ordered KTa0.25Nb0.75S3 in R3m, No. 160 was studied in GGA-PBEsol (remark: doubtful: the cell and its end members may not have kept one structure), where its ΔE_mix vs. R3m KNbS3 and R3m KTaS3 equals -0.216 meV per atom.
ordered KTa0.5Nb0.5S3 in Pm, No. 6 was studied in AM05 (remark: doubtful: it includes the strain energy of another functional's geometry), where its ΔE_mix vs. R3m KNbS3 and R3m KTaS3 equals -0.219 meV per atom.